Simulation summary

[ωB97M-V//ωB97X-D3(BJ)] gas-phase dissociation cyclohexene⁺ → C6H9 (SMILES [CH]1C=CCCC1) + H⁺ (remark: not checked against measurements): 0 K dissociation energy = 8.35 eV
[ωB97M-V//ωB97X-D3(BJ)] dissociation of LaH⁻ into La⁻ and H in the gas phase (remark: not checked against measurements; an atom's spin-orbit lowering may be too small): 0 K dissociation energy = 3.08 eV
[ωB97M-V//ωB97X-D3(BJ)] I loss from TeHI⁺ to give TeH⁺ in the gas phase (remark: not checked against measurements): 0 K dissociation energy = 1.99 eV
[ωB97M-V//ωB97X-D3(BJ)] removal of one neutral hydrogen atom from gaseous CHFBr⁻ to leave CFBr⁻ (remark: not checked against measurements): 0 K dissociation energy = 3.33 eV
[ωB97M-V//ωB97X-D3(BJ)] the gas-phase dissociation AsO(OH)⁻ → As(OH)⁻ + O (remark: not checked against measurements): 0 K dissociation energy = 5.66 eV
[ωB97M-V//ωB97X-D3(BJ)] reaction PdBr⁺(g) → Pd(g) + Br⁺(g) (remark: not checked against measurements; includes a large, rough spin-orbit shift): 0 K dissociation energy = 4.72 eV
[ωB97M-V//ωB97X-D3(BJ)] gas-phase dissociation WCpH⁺ → WCp⁺ + H (remark: not checked against measurements; a ground state's spin is unsure): 0 K dissociation energy = 3.51 eV
[ωB97M-V//ωB97X-D3(BJ)] dissociation of MgBr(NH2)⁺ into MgBr and NH2⁺ in the gas phase (remark: not checked against measurements): 0 K dissociation energy = 5.78 eV
[ωB97M-V//ωB97X-D3(BJ)] removal of one neutral fluorine atom from gaseous MoSF2⁻ to leave MoSF⁻ (remark: not checked against measurements; a ground state's spin is unsure): 0 K dissociation energy = 5.81 eV
[ωB97M-V//ωB97X-D3(BJ)] the gas-phase dissociation GaMe2(PH3)⁺ → GaMe2 + PH3⁺ (remark: not checked against measurements): 0 K dissociation energy = 4.88 eV
[ωB97M-V//ωB97X-D3(BJ)] H loss from WHCl2⁺ to give WCl2⁺ in the gas phase (remark: not checked against measurements): 0 K dissociation energy = 2.87 eV
[ωB97M-V//ωB97X-D3(BJ)] gas-phase dissociation YCl3(SMe2)⁺ → YCl2(SMe2)⁺ + Cl (remark: not checked against measurements): 0 K dissociation energy = 1.81 eV
[ωB97M-V//ωB97X-D3(BJ)] removal of one neutral hydrogen atom from a free, rearranged V(O)H2⁺ ion to leave V(O)H⁺ (remark: not checked against measurements): 0 K dissociation energy = 3.26 eV
[ωB97M-V//ωB97X-D3(BJ)] the gas-phase dissociation GaCl2(OH)⁻ → GaCl2⁻ + OH (remark: not checked against measurements): 0 K dissociation energy = 2.59 eV
[ωB97M-V//ωB97X-D3(BJ)] reaction SnBrI2⁺(g) → SnBrI(g) + I⁺(g) (remark: not checked against measurements): 0 K dissociation energy = 3.31 eV
[ωB97M-V//ωB97X-D3(BJ)] gas-phase dissociation ZrCl2(NMe2)⁻ → ZrCl2 + NMe2⁻ (remark: not checked against measurements): 0 K dissociation energy = 4.45 eV
[ωB97M-V//ωB97X-D3(BJ)] gas-phase decomposition of the Ta(OH)3⁻ anion to OH⁻ and neutral Ta(OH)2 (remark: not checked against measurements; a ground state's spin is unsure; the ion is at best metastable): 0 K dissociation energy = 3.41 eV
[ωB97M-V//ωB97X-D3(BJ)] the gas-phase dissociation IrMeCl⁺ → IrMe + Cl⁺ (remark: not checked against measurements): 0 K dissociation energy = 7.71 eV
[ωB97M-V//ωB97X-D3(BJ)] the gas-phase dissociation SiHBr2I⁺ → SiBr2I⁺ + H (remark: not checked against measurements): 0 K dissociation energy = 1.44 eV
[ωB97M-V//ωB97X-D3(BJ)] gas-phase dissociation HfCp(NMe2)2⁻ → HfCp(NMe2) + NMe2⁻ (remark: not checked against measurements; spin-contaminated; more diffuse functions might bind the anion more; the ion is at best metastable): 0 K dissociation energy = 3.39 eV
[ωB97M-V//ωB97X-D3(BJ)] dissociation of RhF2(NH2)⁻ into RhF(NH2) and F⁻ in the gas phase (remark: not checked against measurements; a ground state's spin is unsure): 0 K dissociation energy = 2.80 eV
[ωB97M-V//ωB97X-D3(BJ)] the gas-phase dissociation GaMe(OEt)⁺ → GaMe⁺ + OEt (remark: not checked against measurements; a structure keeps a stray imaginary mode): 0 K dissociation energy = 3.58 eV
[ωB97M-V//ωB97X-D3(BJ)] the gas-phase dissociation CoF(NH2)⁻ → CoF⁻ + NH2 (remark: not checked against measurements): 0 K dissociation energy = 3.49 eV
[ωB97M-V//ωB97X-D3(BJ)] removal of one neutral iodine atom from gaseous SnF3I⁻ to leave SnF3⁻ (remark: not checked against measurements): 0 K dissociation energy = 0.91 eV
[ωB97M-V//ωB97X-D3(BJ)] gas-phase dissociation InMe(dmp)⁺ → In(dmp) + CH3⁺, dmp: 3-dimethylaminopropyl (remark: not checked against measurements): 0 K dissociation energy = 6.14 eV
[ωB97M-V//ωB97X-D3(BJ)] the gas-phase dissociation SiCl2(NH3)⁺ → SiCl(NH3)⁺ + Cl (remark: not checked against measurements): 0 K dissociation energy = 2.70 eV
[ωB97M-V//ωB97X-D3(BJ)] gas-phase dissociation Hf(EtCp)(NMe2)2⁻ → Hf(EtCp)(NMe2) + NMe2⁻ (remark: not checked against measurements; spin-contaminated; more diffuse functions might bind the anion more): 0 K dissociation energy = 3.47 eV
[ωB97M-V//ωB97X-D3(BJ)] the gas-phase dissociation CHCl3⁺ → CCl3 + H⁺ (remark: not checked against measurements; may be wrong, to judge by measurements): 0 K dissociation energy = 6.33 eV
[ωB97M-V//ωB97X-D3(BJ)] the gas-phase dissociation InH2(OEt)⁺ → InH(OEt) + H⁺ (remark: not checked against measurements): 0 K dissociation energy = 7.83 eV
[ωB97M-V//ωB97X-D3(BJ)] removal of one neutral oxygen atom from gaseous SeO2Cl⁻ to leave SeOCl⁻ (remark: not checked against measurements; a ground state's spin is unsure): 0 K dissociation energy = 4.69 eV
[ωB97M-V//ωB97X-D3(BJ)] gas-phase dissociation Ti(C5Me5)⁺ → Ti⁺ + C5Me5 (remark: not checked against measurements): 0 K dissociation energy = 4.67 eV
[ωB97M-V//ωB97X-D3(BJ)] dissociation of Ni(CO)2(PH3)⁺ into Ni(CO)2 and PH3⁺ in the gas phase (remark: not checked against measurements; unsure, as CCSD(T) disagrees; the double hybrid and the other functionals disagree): 0 K dissociation energy = 4.04 eV